Relaxed structures from a DFT study of interstitial H near the interface of SiO2 on the polar faces of 4H-SiC (model 3)

They can include metastable forms and reference structures, such as a clean host or a free molecule. Learned potentials proposed many of the starting structures, and made any amorphous part.

A periodic cell (C91H9O62Si119, charge -1), relaxed in HSE06:
281
Lattice="11.0972 0 0 -0.4268 11.089 0 -0.2774 0.1456 26.3739" pbc="T T T"
C 4.119 4.505 0.601
C 3.277 7.495 0.578
C 0.042 0.067 0.749
C 8.037 0.801 0.674
C 5.033 1.538 0.703
C 1.96 2.195 0.749
C 10.134 3.026 0.731
C 7.136 3.777 0.677
C 1.156 5.233 0.746
C 5.511 9.657 0.678
C 9.3 5.982 0.789
C 6.315 6.722 0.76
C 0.338 8.186 0.792
C 8.518 8.99 0.813
C 2.416 10.425 0.83
Si 3.717 2.763 1.24
Si 9.777 1.278 1.28
Si 6.741 2.04 1.313
Si 0.731 3.51 1.342
Si 8.852 4.256 1.321
Si 5.848 4.994 1.302
Si 2.869 5.753 1.264
Si 5.014 7.952 1.299
Si 4.192 10.897 1.284
Si -0.101 6.469 1.37
Si 8.033 7.217 1.35
Si 2.036 8.671 1.371
Si 10.234 9.458 1.41
Si 7.181 10.194 1.367
Si 1.631 0.556 1.623
C 9.738 1.29 3.198
C 6.736 2.035 3.197
C 3.729 2.775 3.162
C 0.755 3.512 3.229
C 8.862 4.251 3.212
C 5.865 4.993 3.189
C 2.892 5.745 3.172
C -0.09 6.473 3.249
C 8.024 7.23 3.229
C 5.016 7.955 3.193
C 7.175 10.176 3.235
C 4.176 10.901 3.195
C 2.048 8.68 3.255
C 10.186 9.44 3.282
C 1.623 0.557 3.41
Si 6.31 0.311 3.846
Si 8.448 2.523 3.836
Si 5.444 3.269 3.818
Si 2.467 4.016 3.827
Si 7.584 5.488 3.835
Si 4.591 6.23 3.829
Si 6.731 8.446 3.846
Si 3.353 1.062 3.885
Si 0.32 1.807 3.907
Si 10.573 4.75 3.86
Si 1.619 6.959 3.869
Si 9.735 7.71 3.879
Si 3.751 9.183 3.859
Si 0.777 9.9 3.944
Si 8.888 10.666 3.873
C 6.313 0.309 5.734
C 8.45 2.527 5.728
C 5.455 3.271 5.711
C 2.475 4.016 5.724
C 10.586 4.755 5.748
C 7.591 5.49 5.725
C 4.599 6.232 5.72
C 6.734 8.444 5.733
C 3.751 9.189 5.748
C 3.341 1.06 5.765
C 0.334 1.803 5.781
C 1.624 6.967 5.756
C 9.733 7.711 5.764
C 0.773 9.917 5.812
C 8.882 10.663 5.76
Si 6.737 2.038 6.346
Si 5.879 4.999 6.344
Si 1.624 0.569 6.406
Si 9.728 1.3 6.383
Si 3.754 2.789 6.367
Si 0.772 3.53 6.384
Si 8.878 4.259 6.354
Si 2.9 5.737 6.373
Si -0.081 6.481 6.388
Si 8.021 7.216 6.364
Si 5.028 7.953 6.366
Si 2.053 8.686 6.408
Si 10.157 9.431 6.413
Si 7.169 10.164 6.369
Si 4.183 10.909 6.381
C 6.738 2.036 8.221
C 3.749 2.788 8.239
C 8.891 4.264 8.228
C 5.881 5.002 8.221
C 8.032 7.22 8.24
C 5.028 7.954 8.245
C 7.173 10.158 8.249
C 1.621 0.571 8.293
C 9.735 1.297 8.251
C 0.78 3.53 8.264
C 2.899 5.743 8.255
C -0.072 6.492 8.271
C 2.049 8.695 8.289
C 10.162 9.436 8.298
C 4.175 10.908 8.256
Si 7.176 3.771 8.829
Si -0.09 0.075 8.934
Si 8.028 0.801 8.857
Si 5.02 1.553 8.867
Si 2.058 2.3 8.923
Si 10.168 3.021 8.875
Si 4.171 4.506 8.88
Si 1.197 5.254 8.914
Si 9.318 5.995 8.877
Si 6.325 6.731 8.858
Si 3.325 7.463 8.91
Si 0.347 8.211 8.95
Si 8.46 8.933 8.918
Si 5.46 9.679 8.881
Si 2.471 10.419 8.923
C 8.027 0.792 10.719
C 5.012 1.552 10.739
C 10.175 3.013 10.745
C 7.186 3.775 10.685
C 6.337 6.738 10.726
C -0.096 0.084 10.837
C 2.067 2.306 10.821
C 4.167 4.51 10.756
C 1.197 5.257 10.803
C 9.338 6.002 10.753
C 3.321 7.468 10.797
C 8.472 8.925 10.822
C 5.457 9.679 10.76
C 2.465 10.425 10.816
C 0.353 8.225 10.865
Si 6.74 2.041 11.267
Si 8.908 4.266 11.309
Si 5.893 5.005 11.288
Si 9.69 1.319 11.427
Si 0.767 3.53 11.436
Si 2.901 5.742 11.446
Si 8.042 7.176 11.425
Si 5.042 7.946 11.374
Si 7.173 10.165 11.373
Si 4.179 10.918 11.399
Si 1.62 0.586 11.453
Si 3.784 2.801 11.47
Si -0.066 6.486 11.467
Si 2.069 8.709 11.501
Si 10.166 9.457 11.516
C 6.738 2.02 13.07
C 8.944 4.28 13.126
C 5.884 5.015 13.096
C 5.059 7.92 13.238
C 7.158 10.146 13.24
C 1.617 0.616 13.334
C 9.64 1.337 13.339
C 0.756 3.534 13.307
C 2.913 5.749 13.33
C 8.049 7.13 13.34
C 4.186 10.916 13.287
C 3.829 2.813 13.407
C -0.045 6.493 13.377
C 2.097 8.726 13.443
C 10.168 9.483 13.473
Si 6.327 0.362 13.748
Si 8.303 2.682 13.833
Si 4.653 6.174 13.824
Si 6.768 8.385 13.811
Si 3.356 1.09 13.941
Si 0.272 1.838 13.892
Si 5.658 3.326 13.857
Si 10.571 4.754 13.912
Si 7.561 5.283 13.856
Si 1.673 6.973 14.037
Si 9.737 7.695 14.001
Si 3.875 9.179 13.959
Si 8.791 10.704 13.98
Si 2.469 4.024 14.072
Si 0.83 10.009 14.06
C 7.176 3.751 15.073
O 6.418 0.576 15.364
O 4.892 6.004 15.436
O 6.761 8.305 15.433
O 0.021 1.809 15.484
O 10.268 4.782 15.536
H 9.704 7.661 15.482
O 3.348 0.941 15.572
O 2.317 4.092 15.613
O 4.263 9.128 15.585
O 8.438 10.748 15.613
O 1.697 7.075 15.688
O 1.032 10.233 15.702
H 7.173 3.746 16.157
Si 7.077 11.135 16.426
Si 5.597 8.741 16.466
Si 2.368 0.186 16.604
Si 4.781 6.048 17.034
Si -0.007 1.738 17.085
Si 10.552 4.71 17.121
Si 1.865 6.537 17.209
O 6.312 9.965 17.258
O 7.806 1.248 17.449
O 1.48 1.23 17.476
O 5.344 7.515 17.479
H 10.182 0.733 17.603
O 10.613 3.183 17.641
O 0.781 5.446 17.605
O 3.298 5.941 17.57
O 5.58 4.841 17.747
O 2.807 10.559 17.767
O 9.418 5.561 17.953
O 1.699 7.72 18.329
Si 7.56 1.669 18.963
O 7.035 3.187 19.079
Si 5.71 4.111 19.177
Si 9.625 6.265 19.402
Si 2.609 10.519 19.368
O 10.477 7.654 19.462
O 4.458 3.172 19.599
O 6.495 0.678 19.689
Si 0.909 8.179 19.656
O 1.191 9.788 19.739
O 8.959 1.552 19.775
O 8.152 6.636 19.939
O 3.842 9.592 19.89
O 3.082 0.911 20.054
O 5.922 5.245 20.31
O 10.381 5.169 20.351
O 5.911 7.896 20.511
Si 3.84 2.179 20.727
Si 6.767 6.549 20.743
Si 4.782 8.934 21.02
O 1.384 7.63 21.129
Si 6.255 0.608 21.298
Si 9.034 1.665 21.375
O 5.017 1.569 21.666
O 2.91 3.048 21.722
O 9.421 3.158 21.798
Si 10.346 4.475 21.799
O 5.549 10.172 21.753
O 10.112 0.644 22.003
O 7.588 1.224 21.983
O 3.831 8.115 22.029
O 2.784 5.698 22.083
O 7.127 6.365 22.319
Si 2.475 7.279 22.266
O 0.691 4.132 22.418
Si 2.291 4.249 22.598
O 9.638 5.508 22.799
O 8.772 9.632 23.274
Si 8.246 5.986 23.405
Si 9.507 11.063 23.451
O 2.037 7.606 23.836
O -0.12 11.059 24.119
O 2.707 4.186 24.184
O 8.662 7.271 24.273
Si 8.077 8.737 24.425
O 9.026 0.821 24.472
O 7.724 4.939 24.492
O 6.472 8.642 24.534
O 5.264 4.104 24.622
O 7.164 2.445 24.671
O 3.98 9.108 24.686
O 5.957 11.12 24.682
O 4.077 6.396 24.756
Si 3.179 7.731 25.035
Si 3.906 4.815 25.1
Si 7.595 1.003 25.198
Si 6.75 3.884 25.2
Si 5.394 9.685 25.199
Si 0.828 0.413 25.571
O 1.369 1.983 25.722
O 8.569 9.405 25.803
O 1.75 10.573 25.797
H 4.763 1.668 25.979
H 9.893 3.193 26.008
H 0.824 5.37 26.022
H 6.059 6.869 26.04
H 9.052 6.147 26.074
H 0.058 8.343 26.07

A periodic cell (C182H17O124Si238, charge +1), relaxed in HSE06:
561
Lattice="10.6704 11.089 0 -11.524 11.089 0 -0.2774 0.1456 26.3739" pbc="T T T"
C 4.118 4.497 0.61
C 3.268 7.488 0.595
C 3.687 15.583 0.618
C 2.844 18.572 0.596
C -0.972 3.014 0.739
C -5.593 9.643 0.69
C 5.504 9.649 0.688
C -3.496 11.877 0.683
C 7.603 11.88 0.679
C -6.498 12.615 0.709
C 4.597 12.616 0.712
C -1.399 14.102 0.742
C -4.391 14.855 0.685
C 6.701 14.854 0.688
C 0.034 0.055 0.756
C 1.953 2.183 0.755
C 1.15 5.222 0.753
C -1.806 5.969 0.799
C -4.791 6.709 0.773
C 6.308 6.712 0.769
C 0.329 8.174 0.801
C -2.589 8.98 0.822
C 8.508 8.98 0.824
C -8.689 10.412 0.84
C 2.406 10.414 0.84
C -0.394 11.144 0.758
C 1.526 13.273 0.759
C 0.722 16.31 0.757
C -2.232 17.058 0.804
C -0.097 19.262 0.801
Si -7.814 13.841 1.242
Si 3.282 13.84 1.248
Si 0.723 3.498 1.345
Si -2.254 4.244 1.328
Si 2.861 5.742 1.27
Si -6.091 7.94 1.311
Si 5.007 7.944 1.306
Si -6.914 10.885 1.289
Si 4.181 10.887 1.29
Si -1.757 12.354 1.285
Si 9.342 12.355 1.283
Si -4.791 13.118 1.316
Si 6.306 13.117 1.318
Si 0.295 14.588 1.348
Si -2.679 15.333 1.331
Si -5.679 16.072 1.308
Si 5.414 16.071 1.313
Si 2.433 16.83 1.275
Si -0.11 6.457 1.375
Si -3.074 7.205 1.355
Si 2.024 8.661 1.381
Si -0.873 9.447 1.415
Si -3.926 10.182 1.375
Si 7.172 10.184 1.373
Si -0.536 17.546 1.378
Si -3.499 18.295 1.357
Si 1.599 19.748 1.379
Si -1.298 20.536 1.414
Si -9.902 11.634 1.628
Si 1.193 11.635 1.63
C 0.744 3.499 3.236
C -2.247 4.237 3.221
C 2.881 5.731 3.181
C -3.085 7.217 3.238
C -6.093 7.941 3.206
C 5.005 7.942 3.203
C -3.935 10.162 3.246
C 7.163 10.163 3.244
C -6.932 10.888 3.203
C 4.164 10.888 3.204
C -1.798 12.365 3.207
C 9.3 12.365 3.205
C -4.8 13.111 3.205
C 6.297 13.111 3.205
C -7.805 13.851 3.169
C 3.291 13.85 3.173
C 0.316 14.588 3.239
C -2.673 15.326 3.224
C -5.669 16.07 3.198
C 5.427 16.069 3.202
C 2.454 16.82 3.185
C -3.512 18.305 3.239
C -0.102 6.46 3.257
C 2.036 8.667 3.266
C -0.924 9.426 3.291
C -0.528 17.549 3.26
C 1.61 19.755 3.266
C -1.35 20.515 3.29
C -9.913 11.633 3.418
C 1.183 11.633 3.42
Si 2.455 4.002 3.829
Si -3.526 5.475 3.839
Si 4.58 6.216 3.831
Si 6.719 8.433 3.85
Si -5.227 11.387 3.849
Si 5.871 11.387 3.848
Si -3.089 13.599 3.84
Si 8.009 13.598 3.838
Si -6.091 14.345 3.82
Si 5.006 14.345 3.822
Si 2.028 15.091 3.832
Si -3.952 16.564 3.84
Si 4.152 17.305 3.835
Si 0.308 1.794 3.909
Si -0.536 4.736 3.861
Si 1.607 6.944 3.871
Si -1.375 7.696 3.881
Si -4.379 8.432 3.851
Si -7.358 9.17 3.864
Si 3.739 9.169 3.862
Si 0.764 9.886 3.948
Si -2.222 10.653 3.875
Si 8.876 10.653 3.874
Si -8.182 12.138 3.887
Si 2.914 12.138 3.889
Si -0.12 12.883 3.91
Si -0.963 15.826 3.864
Si 1.18 18.034 3.874
Si -1.802 18.786 3.883
Si 0.338 20.975 3.948
C 2.46 4.001 5.733
C -3.523 5.475 5.735
C 4.584 6.217 5.729
C -4.379 8.428 5.744
C 6.718 8.428 5.743
C -5.226 11.383 5.742
C 5.872 11.383 5.741
C -3.09 13.601 5.738
C 8.008 13.601 5.736
C -6.084 14.345 5.72
C 5.013 14.345 5.721
C 2.032 15.09 5.735
C -3.95 16.564 5.736
C 4.157 17.306 5.731
C 0.318 1.788 5.788
C -0.527 4.739 5.755
C 1.609 6.951 5.764
C -1.38 7.695 5.771
C -7.36 9.174 5.759
C 3.737 9.174 5.757
C 0.758 9.901 5.821
C -2.231 10.648 5.767
C 8.867 10.648 5.766
C -8.197 12.135 5.774
C 2.9 12.135 5.774
C -0.11 12.878 5.789
C -0.955 15.829 5.758
C 1.182 18.041 5.766
C -1.807 18.785 5.772
C 0.332 20.99 5.821
Si -4.803 13.111 6.348
Si 6.295 13.111 6.346
Si -5.661 16.072 6.346
Si 5.436 16.073 6.346
Si 0.756 3.514 6.382
Si -2.236 4.243 6.353
Si 2.886 5.72 6.371
Si -0.097 6.464 6.383
Si -3.092 7.2 6.364
Si -6.086 7.936 6.37
Si 5.012 7.936 6.367
Si 2.04 8.668 6.405
Si -0.957 9.415 6.408
Si -3.944 10.149 6.368
Si 7.155 10.148 6.367
Si -6.928 10.894 6.382
Si 4.171 10.894 6.378
Si -9.915 11.642 6.403
Si 1.182 11.643 6.4
Si -1.814 12.374 6.381
Si 9.285 12.373 6.381
Si -7.784 13.863 6.367
Si 3.312 13.864 6.366
Si 0.329 14.604 6.384
Si -2.663 15.332 6.355
Si 2.458 16.811 6.374
Si -0.524 17.555 6.388
Si -3.518 18.289 6.365
Si 1.612 19.759 6.409
Si -1.382 20.504 6.411
C -2.226 4.248 8.235
C -3.085 7.202 8.248
C -4.805 13.107 8.232
C 6.293 13.107 8.229
C -7.792 13.862 8.25
C 3.305 13.862 8.249
C -2.653 15.337 8.238
C -5.663 16.074 8.234
C 5.434 16.074 8.233
C -3.511 18.292 8.249
C 0.762 3.513 8.273
C 2.882 5.723 8.263
C -0.091 6.474 8.275
C -6.089 7.933 8.259
C 5.01 7.932 8.257
C 2.035 8.674 8.296
C -0.954 9.42 8.301
C -3.942 10.14 8.257
C 7.157 10.139 8.255
C -6.936 10.892 8.264
C 4.163 10.891 8.261
C -9.919 11.643 8.297
C 1.177 11.643 8.297
C -1.809 12.369 8.258
C 9.289 12.369 8.256
C 0.334 14.603 8.275
C 2.454 16.813 8.265
C -0.517 17.564 8.279
C 1.608 19.764 8.299
C -1.379 20.508 8.301
Si -3.942 3.753 8.826
Si -4.369 14.841 8.829
Si 2.04 2.282 8.915
Si -0.951 3.002 8.868
Si 4.151 4.488 8.884
Si 1.181 5.238 8.907
Si -1.799 5.978 8.872
Si -4.791 6.712 8.86
Si 6.309 6.711 8.86
Si 3.308 7.435 8.911
Si 0.328 8.193 8.932
Si -2.658 8.914 8.91
Si -5.655 9.657 8.88
Si 5.446 9.656 8.875
Si -8.64 10.402 8.914
Si 2.459 10.402 8.904
Si -0.537 11.148 8.92
Si 10.562 11.146 8.926
Si -3.517 11.871 8.857
Si 7.582 11.87 8.854
Si -6.522 12.625 8.868
Si 4.577 12.626 8.862
Si 1.613 13.373 8.912
Si -1.379 14.093 8.87
Si 3.725 15.579 8.881
Si 0.753 16.329 8.91
Si -2.225 17.069 8.875
Si 2.878 18.528 8.919
Si -0.098 19.285 8.943
Si -3.08 20.003 8.915
C -0.949 2.992 10.747
C -3.936 3.755 10.689
C -4.781 6.716 10.738
C -3.521 11.858 10.731
C 7.576 11.858 10.726
C 4.566 12.625 10.747
C -4.364 14.844 10.692
C -5.206 17.804 10.738
C -0.115 0.066 10.837
C 4.141 4.491 10.78
C 1.175 5.243 10.809
C -1.78 5.984 10.758
C 3.3 7.43 10.825
C -2.647 8.903 10.825
C 5.443 9.65 10.761
C -5.656 9.65 10.766
C -8.643 10.407 10.809
C 2.456 10.406 10.802
C -0.543 11.156 10.836
C -6.532 12.625 10.752
C -9.48 13.379 10.824
C 1.617 13.379 10.826
C -1.377 14.081 10.75
C 3.716 15.58 10.774
C 0.748 16.33 10.811
C -2.206 17.073 10.76
C 2.87 18.523 10.829
C -3.069 19.993 10.828
C 0.335 8.209 10.856
C -0.091 19.3 10.863
Si -2.218 4.246 11.296
Si -5.224 4.986 11.292
Si -4.805 13.112 11.273
Si 6.296 13.111 11.266
Si -2.647 15.338 11.298
Si -5.652 16.075 11.293
Si 0.737 3.515 11.404
Si -3.078 7.156 11.423
Si -6.076 7.919 11.382
Si 5.026 7.919 11.375
Si -3.947 10.14 11.377
Si 7.156 10.139 11.374
Si -6.927 10.893 11.387
Si 4.175 10.893 11.373
Si -9.919 11.649 11.432
Si 1.18 11.65 11.411
Si -1.861 12.387 11.42
Si 9.239 12.382 11.417
Si 0.307 14.607 11.405
Si -3.501 18.248 11.427
Si 2.869 5.703 11.471
Si -0.09 6.476 11.45
Si -9.048 8.699 11.489
Si 2.053 8.692 11.455
Si -0.956 9.436 11.48
Si -7.766 13.868 11.464
Si 3.336 13.873 11.454
Si 2.444 16.795 11.468
Si -0.515 17.57 11.457
Si -1.375 20.528 11.509
C -2.19 4.26 13.118
C -5.242 4.992 13.106
C -4.81 13.09 13.082
C 6.288 13.091 13.075
C -2.619 15.35 13.12
C -5.671 16.082 13.107
C 5.029 7.887 13.25
C 7.14 10.114 13.249
C 0.707 3.526 13.285
C -3.072 7.11 13.35
C -6.069 7.884 13.256
C -3.956 10.113 13.252
C -6.905 10.888 13.272
C 4.193 10.89 13.262
C -9.918 11.685 13.315
C 1.185 11.681 13.319
C 9.181 12.397 13.343
C 0.279 14.61 13.293
C -0.065 6.493 13.376
C -9.015 8.729 13.425
C 2.088 8.724 13.406
C -1.912 12.4 13.355
C -7.73 13.878 13.446
C 3.368 13.88 13.437
C 2.437 16.773 13.429
C -0.489 17.583 13.376
C -3.498 18.2 13.354
C 2.859 5.689 13.451
C -0.949 9.463 13.458
C -1.37 20.556 13.47
Si 0.237 1.8 13.83
Si -2.814 2.66 13.84
Si -4.359 8.354 13.83
Si 6.744 8.358 13.826
Si -5.199 11.428 13.765
Si 5.906 11.43 13.755
Si -0.19 12.893 13.834
Si -3.25 13.757 13.847
Si -0.588 4.761 13.879
Si -3.563 5.266 13.863
Si 4.638 6.145 13.852
Si 3.872 9.169 13.941
Si 0.8 9.981 13.909
Si -8.165 12.118 13.913
Si 2.948 12.126 13.883
Si -5.878 14.396 13.874
Si 5.228 14.398 13.87
Si -1.017 15.862 13.877
Si -3.991 16.361 13.864
Si 4.207 17.232 13.854
Si 2.384 3.915 14.038
Si 1.637 7.004 14.025
Si -1.392 7.679 13.995
Si -7.24 9.166 13.957
Si -2.329 10.673 13.986
Si 8.777 10.668 13.986
Si 1.963 15.018 14.024
Si 1.222 18.094 14.032
Si -1.811 18.78 14.005
Si -10.291 10.001 14.061
C -3.934 3.733 15.084
C -4.366 14.829 15.087
O 0.083 1.874 15.44
O -5.053 11.65 15.379
O 6.014 11.65 15.372
O -0.9 4.845 15.51
O -6.237 5.93 15.463
O 4.875 5.953 15.46
H -1.398 7.675 15.48
O -4.381 8.25 15.453
O 6.699 8.264 15.451
O -8.105 11.937 15.535
O 2.999 11.951 15.52
O -0.256 12.885 15.457
O -1.321 15.923 15.508
H -1.832 18.747 15.487
O -6.857 9.14 15.585
O 4.214 9.148 15.581
O -2.624 10.67 15.623
O 8.448 10.686 15.619
O 2.038 3.642 15.667
O 1.701 7.322 15.682
O -10.086 10.254 15.704
O 1.625 14.74 15.661
O 1.337 18.29 15.669
O 1.097 10.19 15.771
H -3.931 3.727 16.168
H 1.178 9.299 16.161
H -4.363 14.824 16.172
Si -3.975 11.095 16.445
Si 7.104 11.11 16.437
Si 1.003 2.649 16.508
Si -5.536 8.736 16.478
Si 5.549 8.751 16.474
Si 0.591 13.769 16.504
Si -9.131 11.263 16.587
Si 2.081 11.375 16.673
Si -0.594 4.88 17.095
Si 4.72 6.056 17.052
Si -1.019 15.985 17.093
Si 4.29 17.128 17.059
Si 1.85 6.763 17.213
Si 1.438 17.848 17.224
O -4.785 9.94 17.261
O 6.286 9.96 17.258
O -9.828 12.542 17.323
O 3.172 5.902 17.43
O 1.321 12.604 17.367
O -0.012 3.428 17.498
O 0.598 5.858 17.473
O -5.867 7.521 17.487
O 5.208 7.543 17.49
O -3.588 12.267 17.464
O 7.468 12.29 17.453
O -0.45 14.514 17.479
O 0.178 16.941 17.491
O 2.756 16.97 17.473
O -8.385 10.54 17.808
O 2.757 10.558 17.847
O 5.077 15.934 17.787
O -6.034 15.955 17.792
O -1.76 5.504 18.031
O -2.195 16.596 18.021
O 1.796 7.889 18.372
O 1.398 18.934 18.416
Si -3.912 12.749 18.951
Si 7.18 12.746 18.954
O -4.493 14.256 18.963
O 6.623 14.26 19.002
Si -5.796 15.181 19.19
Si 5.314 15.187 19.199
O -0.573 7.65 19.428
Si -8.517 10.536 19.422
Si -1.891 17.363 19.449
O -1.005 18.734 19.429
Si -1.47 6.277 19.456
Si 2.604 10.536 19.48
O -7.054 14.261 19.619
O 4.061 14.256 19.637
Si 0.92 8.222 19.72
O -4.983 11.769 19.679
O 6.101 11.77 19.683
Si 0.492 19.307 19.722
O -9.935 9.828 19.831
O 1.169 9.835 19.828
O -2.524 12.704 19.782
O 8.577 12.658 19.765
O -7.263 9.626 19.913
O 3.841 9.603 19.94
O -2.917 6.708 19.997
O -3.341 17.775 20.006
O -8.464 12.033 20.054
O 2.654 12.033 20.086
O -5.091 5.222 20.321
O -5.519 16.293 20.323
O -0.686 5.192 20.378
O -1.11 16.26 20.356
O -5.224 7.871 20.501
O 5.887 7.852 20.521
Si -4.32 6.565 20.778
Si -7.677 13.27 20.753
Si 3.443 13.28 20.782
Si -4.737 17.626 20.789
Si -6.319 8.94 21.032
Si 4.802 8.923 21.058
O 1.403 7.629 21.15
O 0.944 18.716 21.17
Si -5.241 11.692 21.289
Si 5.869 11.689 21.297
Si 8.651 12.743 21.371
Si -2.471 12.781 21.39
O -5.506 10.162 21.737
O 5.606 10.157 21.744
O -6.497 12.629 21.655
O 4.617 12.626 21.681
O -8.594 14.147 21.744
O -1.628 3.145 21.792
Si -0.733 4.476 21.826
O 2.518 14.149 21.766
O -2.098 14.275 21.826
Si -1.16 15.581 21.82
O -7.279 8.138 22.041
O -1.407 11.747 22.013
O 9.699 11.7 22.001
O -3.924 12.336 21.972
O 7.194 12.324 21.966
O 2.805 5.704 22.097
O 3.834 8.131 22.064
O 2.372 16.794 22.099
Si 2.489 7.278 22.307
Si 2.051 18.371 22.302
O 0.71 4.155 22.441
O -3.979 6.391 22.351
O 0.28 15.226 22.426
O -4.403 17.439 22.362
Si 2.31 4.256 22.625
Si 1.876 15.35 22.631
O -1.48 5.495 22.806
O -1.865 16.648 22.785
O -2.346 9.645 23.28
O 8.772 9.603 23.28
Si -2.856 5.994 23.432
Si -3.262 17.062 23.433
Si 9.506 11.037 23.455
Si -1.6 11.071 23.462
O 2.025 7.608 23.858
O 1.607 18.685 23.864
O -11.221 11.039 24.127
O -0.13 11.05 24.128
O 2.723 4.186 24.204
O 2.27 15.282 24.213
O -2.41 7.28 24.281
O -2.887 18.342 24.321
Si -3.023 8.737 24.435
Si -3.46 19.817 24.44
O -3.393 4.955 24.514
O -4.626 8.611 24.549
O 6.457 8.646 24.532
O -2.506 11.929 24.476
O 8.588 11.889 24.463
O -3.732 15.96 24.488
O -6.235 15.247 24.618
O 4.828 15.174 24.634
O -7.119 9.093 24.699
O 3.964 9.116 24.701
O -5.132 11.087 24.683
O 5.941 11.125 24.688
O -4.421 13.503 24.683
O 6.755 13.536 24.674
O 4.067 6.41 24.769
O 3.654 17.478 24.774
Si 3.919 4.827 25.116
Si -7.919 7.72 25.06
Si 3.168 7.739 25.061
Si 3.481 15.898 25.124
Si -5.701 9.661 25.211
Si 5.384 9.688 25.208
Si -3.941 12.076 25.206
Si 7.164 12.086 25.2
Si -4.764 14.962 25.205
Si 6.317 14.966 25.211
Si -10.702 11.486 25.578
Si 0.392 11.49 25.581
O 1.363 1.967 25.73
O 0.937 13.058 25.734
O -2.541 9.412 25.813
O 8.552 9.406 25.814
O -9.355 10.555 25.807
O 1.738 10.555 25.808
H -1.214 3.183 26.015
H 0.817 5.36 26.03
H 6.05 6.861 26.048
H -6.767 12.743 25.985
H 4.325 12.745 25.988
H -1.641 14.272 26.018
H 0.391 16.448 26.033
H -2.053 6.134 26.084
H -5.049 6.855 26.053
H 0.05 8.332 26.079
H -2.478 17.222 26.089
H -0.376 19.418 26.079
